Calculated properties

Crystal & Space group & System & Method & Maximum magnetic entropy change for a field change of 5 T [J/(kg K)] & Maximum magnetocaloric entropy change per unit volume at 5 T [mJ/(cm³ K)] \\
\hline
CrVO4 & P41 & couplings: orders-hse06, transition: Curie, tesla: 5 & classical Monte Carlo in a field (on HSE06's couplings and r2SCAN+U's moments) & 18.4 & 85 \\
Cr₂MnMgGd₄O₁₂ & P1̄ & couplings: orders-hse06, transition: Curie, tesla: 5 & classical Monte Carlo in a field (on HSE06's couplings and r2SCAN+U's moments) & 15.7 & 118 \\
V₂CrO₃F₃ & Pmn2₁ & couplings: orders-hse06, transition: Curie, tesla: 5 & classical Monte Carlo in a field (on HSE06's couplings and r2SCAN+U's moments) & 11.2 & 49 \\